Calculated properties

triclinic nickel aluminum oxide (Ni4AlO8) (P-1, triclinic); r²SCAN+U; mean atomic volume 10 Å^3/atom
tetragonal TlBI4 (I-42m, tetragonal); HSE06; calculated E_gap 3.5 eV
BiCr2O6 (P-31m); r²SCAN+U; mean atomic volume 12 Å^3/atom
orthorhombic strontium copper platinum oxide (SrCuPt2O6) (Cmmm, orthorhombic); r2SCAN; maximum local magnetic moment 0.56 μ_B; saturation magnetic polarisation J_s 0.00 T; FM stabilisation energy against the most favourable competing order -8 meV per magnetic atom
orthorhombic lutetium cobalt boride (LuCoB2) (Pnma, orthorhombic); PBE; crystal density 9.70 g/cm³; energy relative to the most stable decomposition products 33 meV atom⁻¹; cohesive energy 6.01 eV/atom; electronic density of states at the Fermi level N(E_F) 0.27 per eV per atom
cubic intermetallic ScCo2Zn (Fm-3m, cubic); r2SCAN; calculated E_gap 0.0 eV
monoclinic iron niobium bromide (FeNbBr6) (C2, monoclinic); r²SCAN+U; calculated E_gap 0.5 eV
monoclinic actinium nickel palladium oxide (Ac2NiPdO6) (P2_1/c, monoclinic); r²SCAN+U; heat of formation -2.4 eV/atom
CdAl2ThO6 (R32); HSE06; calculated E_gap 4.7 eV
trigonal BiCmCl6 (P-3, trigonal); r²SCAN+D4; heat of formation -1.9 eV/atom
AsClF4 (Cmcm); r²SCAN+D4; lattice energy (E_latt) 44.7 kJ mol⁻¹
tetragonal sodium strontium gadolinium telluride (NaSr2GdTe4) (I4/mmm, tetragonal); r²SCAN+rVV10; crystal density 5.22 g/cm³; energy relative to the most stable decomposition products 41 meV atom⁻¹; cohesive energy 4.17 eV/atom
spinel MgLu2Se4; HSE06; calculated E_g^dir 2.26 eV
orthorhombic Li3SbS4 (lithium thioantimonate) (Pmn2_1, orthorhombic); r²SCANh; magnetization M 0.0 Bohr magnetons per atom
alpha-chromium oxide hydroxide (R3m, rhombohedral); PBE+U; crystal density 3.91 g/cm³ [measured: CrO(OH) (bracewellite, Pnma): density = 4.47 g/cm³ (single crystal)]
YAl2Si2 (P-3m1); derived from the RPA on formation and cohesion (on PBEsol's orbitals); negative of the RPA specific enthalpy of formation 0.994 kJ/g
monoclinic intermetallic Hf2NiCu (P2_1/m, monoclinic), NSP calculation; PBE; heat of formation -0.3 eV/atom
monoclinic Cd2(OH)4·3H2O (C2, monoclinic); r²SCAN+D3; heat of formation -1.1 eV/atom
trigonal ordered Rb0.5Na1.5ThF6 (P3, trigonal); r2SCAN; crystal density 5.22 g/cm³; cohesive energy 5.30 eV/atom
cubic thallium tungsten oxide (Tl4WO5) (F-43m, cubic); r2SCAN; mean atomic volume 30 Å^3/atom
hexagonal rubidium nickel sulfide (RbNi3S4) (P6/mmm, hexagonal); PBE; maximum local magnetic moment 0.23 μ_B; saturation magnetic polarisation J_s 0.06 T; unsigned degree of spin polarisation at E_F 83 %; FM stabilisation energy against the most favourable competing order 0.0 meV per magnetic atom
Ni3O4 (Cmmm); r²SCAN+U+rVV10; heat of formation -1.0 eV/atom
Th2Se3S (Pmc21); HSE06; calculated E_gap 1.2 eV
CoMnO2 (R-3m); r²SCAN+U; heat of formation -1.6 eV/atom